| Compound | Symmetry | Method | Calculated energy gap [eV] |
|---|---|---|---|
| TaMo3CN | No. 8 | optB88-vdW | 0.00 |